According to rev-vdW-DF2//r²SCAN+rVV10, the reaction SiH3CH3(g) → SiH2CH3* + H* (dissociative adsorption; SiH2CH3 goes to the Ge atom and H to the Si atom) at the two atoms of one dimer (bare Si and bare Ge) on H-terminated Si(001)-(2×1) except at the reaction site (cell cross-section 2.36 nm² parallel to the surface) (remark: r2SCAN+rVV10 missed its lab check on barriers) has a surface reaction barrier from the adsorbed reactant, E<sub>act</sub> of 0.40 eV, a transition-state energy relative to the separated reactants of -0.08 eV and a reverse reaction barrier of 1.83 eV.
At the r²SCAN+rVV10 level, the etch step (*C)3SiH + H(g) → (*C)2SiH2 + *C• (H• breaking the Si-C back bond, from the Si side) on 4H-SiC(0001), with one H on each top Si atom (0.98 nm² cell) (remark: this method missed its lab check on barriers; a lower path may exist; on the hexagonally stacked one of this polytype's two terraces; semilocal DFT tends to lower or remove radicals' barriers) shows an E(TS) − E(adsorbed reactants) of 0.52 eV, a transition-state energy relative to the separated reactants of 0.46 eV, an activation energy of the reverse reaction of 0.04 eV and an overall reaction barrier, taken as the greatest climb from any state to one after it of 0.52 eV.
According to HSE06-D3(BJ)//r²SCAN+rVV10, the reaction OH* + aniline → NHPh* + H2O on hydroxylated hexagonal La2O3(0001), with 10.0 OH per nm² (1.20 nm² cell) (remark: r2SCAN+rVV10 missed its lab check on barriers; includes a rearrangement of the surface; the slab has a lower form; the surface has many forms, and lower ones may exist) has an E<sub>TS</sub> − E<sub>IS</sub>, with the adsorbed state as initial state (IS) of 0.36 eV.
At the optB88-vdW//r²SCAN+rVV10 level, the reaction aniline → NHPh* + H* (by N-H scission, opening one of the surface's Si-O bonds) on α-cristobalite SiO2(101) with 4.9 Si-H per nm² (1.63 nm² cell) (remark: r2SCAN+rVV10 missed its lab check on barriers) shows an E<sub>TS</sub> − E<sub>IS</sub>, with the adsorbed state as initial state (IS) of 1.98 eV and a transition-state energy relative to the separated reactants of 1.40 eV.
At the RPBE//r²SCAN+rVV10 level, the etch step *Ti + *Cl → TiCl(g) (the Ti is an adatom, and takes Cl from the terrace) on Ti(0001) with a terrace Cl coverage of 0.8 nm⁻² (simulation cell with a 1.19 nm² cross-section parallel to the surface) (remark: not checked against measurements; its electronic state is in doubt; r2SCAN+rVV10's magnetism here may be an artefact; the saddle may be that of another motion) shows an E<sub>a</sub> of 0.18 eV and an activation energy of the reverse reaction, measured from the adsorbed products of 0.10 eV.
According to r²SCAN+rVV10, the reaction Al(iBu)3 → Al(iBu)2* + iBu* (Al(iBu)3 = triisobutylaluminium) on clean Mo(110) (cell footprint 1.54 nm²) (remark: this method missed its lab check on barriers) has an E<sub>TS</sub> − E<sub>IS</sub>, with the adsorbed state as initial state (IS) of 0.12 eV and a transition-state energy relative to the separated reactants of -2.92 eV.
At the ωB97M-V//r²SCAN+rVV10 with a CCSD(T) cluster correction level, the reaction SiCl2(g) + Cl* → SiCl3* (insertion in a surface bond) at a surface Si atom on chlorine-terminated Si(110) surface (cell cross-section 1.25 nm² parallel to the surface) (remark: not checked against measurements; includes the strain of a crowded layer) shows a surface reaction barrier from the adsorbed reactant, E<sub>act</sub> of 1.41 eV, a transition-state energy relative to the separated reactants of 1.05 eV, a reverse reaction barrier of 1.98 eV and an effective energy barrier (largest climb from any state to any later state on the path) of 1.41 eV.
According to HSE06-D3(BJ)//r²SCAN+rVV10, the reaction O-H* + Hf(NEtMe)4 → O-Hf(NEtMe)3* + HNEtMe (first ligand exchange) on hydroxylated monoclinic ZrO2(-111), with 2.3 terminal OH, 2.3 bridging OH and 2.3 H2O per nm² (1.33 nm² cell) (remark: r2SCAN+rVV10 missed its lab check on barriers; a higher saddle may lie on the way; the saddle covers only a later part of the step) has an energy barrier measured from the start of the path of 0.18 eV, a transition-state energy relative to the separated reactants of -1.76 eV, a reverse reaction barrier relative to the adsorbed product state of 0.66 eV and an overall energy barrier including desorption (largest rise from any state to a later one) of 0.45 eV.
According to r²SCAN+rVV10, the reaction N-H* + HBpin → N-B(pin)* + H2 (HBpin = pinacolborane) on amorphous Si3N4 with 4.3 NH2 and 4.3 NH per nm² (1.16 nm² cell) (remark: this method missed its lab check on barriers; its edge-sharing tetrahedra may be unusually reactive; one patch of a glass that a learned potential made; the slab has a lower form) has an E<sub>TS</sub> − E<sub>IS</sub>, with the adsorbed state as initial state (IS) of 0.99 eV and a transition-state energy relative to the separated reactants of 0.06 eV.
At the PBE0-D3(BJ) on r²SCAN+rVV10 geometries level, the reaction B-O + NH3 → B-NH2 + H-O of one molecule with one B-O bond in B-doped silica glass with B/Si = 4/15 (simulated as Si<sub>30</sub>B<sub>8</sub>O<sub>72</sub>) (averaged over 3 representative bonds) (remark: barely checked against measurements; the glass is a bond-switching model; probably about 0.2 eV too low, to judge by coupled cluster on molecules; at some sites it includes the molecule's move from another atom, where it may react more easily) shows a reaction barrier measured from the molecule's most stable state beside the bond of 1.72 eV.
At the HSE06-D3(BJ)//r²SCAN+rVV10 level, the reaction imidazole → N2C3H3* + H* (by N-H scission) on amorphous HfO2 with 6.7 OH per nm² (1.19 nm² cell) (remark: r2SCAN+rVV10 missed its lab check on barriers; one patch of a glass that a learned potential made) shows an E<sub>TS</sub> − E<sub>IS</sub>, with the adsorbed state as initial state (IS) of 0.70 eV and a transition-state energy relative to the separated reactants of -0.87 eV.
At the HSE06-D3(BJ)//r²SCAN+rVV10 level, the reaction O-H* + MoF6 → O-MoF5* + HF on model native oxide of Cu: Cu<sub>2</sub>O(100), bridging OH coverage 5.6 per nm² (cell footprint 1.43 nm²) (remark: r2SCAN+rVV10 missed its lab check on barriers; a spin crossing wasn't calculated; a structure isn't fully relaxed; an electron probably moves on adsorption; its electronic state is in doubt; the adsorbed molecule is an ion) shows an E<sub>TS</sub> − E<sub>IS</sub>, with the adsorbed state as initial state (IS) of 0.67 eV.
At the RPBE//r²SCAN+rVV10 level, the reaction AsH3(g) → AsH2* + H* (dissociative adsorption; AsH2 goes to the Si atom and H to the Sn atom) at the two atoms of one dimer (bare Si and bare Sn) on clean silicon (001) surface with a 2×1 reconstruction (cell cross-section 2.36 nm² parallel to the surface) (remark: r2SCAN+rVV10 missed its lab check on barriers; a lower path may exist) shows a surface reaction barrier from the adsorbed reactant, E<sub>act</sub> of 0.89 eV, a transition-state energy relative to the separated reactants of 0.38 eV and a reverse reaction barrier of 1.38 eV.
At the optB88-vdW//r²SCAN+rVV10 level, the reaction Mo(C6H6)2 → Mo(C6H6)* + C6H6 at a full inhibitor layer of acetic acid (bound by AcOH + OH* → C2H3O2* + H2O; 5.4 per nm²), less one molecule per cell, on a-Al<sub>2</sub>O<sub>3</sub> (7.2 OH/nm²) (cell footprint 1.11 nm²) (remark: not checked against measurements; a lower path may exist; an unconfirmed saddle; one patch of a glass that a learned potential made; the reference layer relaxed to a lower form; the slab has a lower form) shows an E<sub>TS</sub> − E<sub>IS</sub>, with the adsorbed state as initial state (IS) of 1.63 eV.
According to r²SCAN+rVV10, the reaction Ge2H6(g) → Ge2H5* + H* (dissociative adsorption) at two bonded surface atoms (bare Ge and bare Ge) on otherwise H-covered Ge(110) (1.36 nm² cell) (remark: this method missed its lab check on barriers) has a surface reaction barrier from the adsorbed reactant, E<sub>act</sub> of 0.70 eV, a transition-state energy relative to the separated reactants of 0.25 eV, a reverse reaction barrier of 2.08 eV and an effective energy barrier (largest climb from any state to any later state on the path) of 0.70 eV.
At the rev-vdW-DF2//r²SCAN+rVV10 level, the reaction C3H7ClSi* → C3H7* + ClSi* at a full inhibitor layer of trichloro(propyl)silane (bound by Si(nPr)Cl3 → SiC3H7Cl* + 2 Cl*; 1.3 per nm²) on clean Ru(0001) (cell footprint 1.57 nm²) (remark: r2SCAN+rVV10 missed its lab check on layers' densities and losses; a higher saddle may lie on the way; an unconfirmed saddle) shows an E<sub>a</sub> of 0.72 eV.
According to r²SCAN+rVV10, the reaction N2H4(g) → NH2* + NH2* (dissociative adsorption; NH2 goes to the Ga atom and NH2 to the N atom) at two top atoms that surface each other across a trough (bare Ga and bare N) on clean GaN(10-10) (1.32 nm² cell) (remark: this method missed its lab check on barriers) has a surface reaction barrier from the adsorbed reactant, E<sub>act</sub> of 2.47 eV, a transition-state energy relative to the separated reactants of 0.29 eV and a reverse reaction barrier of 1.99 eV.
According to RPBE//r²SCAN+rVV10, the reaction thiophene → C4H4S* (with its ring open) on bare TiN(100) surface (cell footprint 1.16 nm²) (remark: r2SCAN+rVV10 missed its lab check on barriers) has an E<sub>TS</sub> − E<sub>IS</sub>, with the adsorbed state as initial state (IS) of 0.85 eV and a transition-state energy relative to the separated reactants of 1.22 eV.
At the rev-vdW-DF2 on r²SCAN+rVV10 geometries level, the reaction Si-N + H2 → Si-H + H-N of one molecule with one Si-N bond in non-crystalline SiCN hydrogenated to 39 at.% H (cell formula Si<sub>36</sub>N<sub>22</sub>C<sub>28</sub>H<sub>54</sub>) (at the bond with the lowest TS energy found) (remark: barely checked against measurements; the glass is a bond-switching model; probably about 0.2 eV too low, to judge by coupled cluster on molecules; the attacked bond doesn't fully break) shows a reaction barrier measured from the molecule's most stable state beside the bond of 1.66 eV.
At the ωB97M-V//r²SCAN+rVV10 level, the reaction butanal → butanal* (bound by its C and its O) on amorphous MoO3 with 4.1 OH per nm² (a model of molybdenum's native oxide) (1.46 nm² cell) (remark: r2SCAN+rVV10 missed its lab check on barriers; a lower path may exist; one patch of a glass that a learned potential made) shows an E<sub>TS</sub> − E<sub>IS</sub>, with the adsorbed state as initial state (IS) of 1.12 eV and a transition-state energy relative to the separated reactants of 0.13 eV.
According to r²SCAN+rVV10, the reaction H* + H* → H2(g) (recombinative desorption) at the two atoms of one dimer (Si-H and Si-H) on Si<sub>0.75</sub>Ge<sub>0.25</sub>(001)-2×1:H (cell cross-section 2.41 nm² parallel to the surface) (remark: this method missed its lab check on barriers; one random arrangement of the alloy) has an E<sub>a</sub> of 2.68 eV and a reverse reaction barrier relative to the adsorbed product state of 0.53 eV.
According to HSE06-D3(BJ)//r²SCAN+rVV10, the etch step CF4(g) → CF3 (on 1 O) + F (on 2 In) (CF4 breaking its C-F bond) on pristine bixbyite In<sub>2</sub>O<sub>3</sub>(111) (computational cell spanning 1.78 nm² in the surface plane) (remark: not checked against measurements) has an E(TS) − E(adsorbed reactants) of 2.36 eV, a transition-state energy relative to the separated reactants of 2.13 eV, an activation energy of the reverse reaction of 4.26 eV and an overall reaction barrier, taken as the greatest climb from any state to one after it of 2.36 eV.
According to RPBE//r²SCAN+rVV10, the reaction C2H3O2* → C2H3O* + O* at a full inhibitor layer of acetic acid (bound by AcOH → C2H3O2* + ½ H2; 6.7 per nm²) on clean Cu(111) (cell footprint 1.48 nm²) (remark: r2SCAN+rVV10 missed its lab check on layers' densities and losses) has an E<sub>a</sub> of 2.72 eV.